First-principles data

Task: estimate the PBE+D3(BJ) result for HfZrNbSe₆ (P3m1) (with the lattice vectors of HfZrNbS₆).
Answer: density of states N(E) averaged over approximately E_F ± 0.2 eV 0.375 states/eV per atom

Task: estimate the DFT-PBEsol result for ScLuO₃ (P2₁/m).
Answer: isotropic shear modulus μ (Hill approximation) 47.53 GPa, E_VRH 128.9 GPa, Hill-averaged Poisson ratio 0.356, longitudinal sound velocity v_l (polycrystalline) 5.309 km s⁻¹ and transverse sound velocity v_t of the polycrystalline aggregate 2.510 km s⁻¹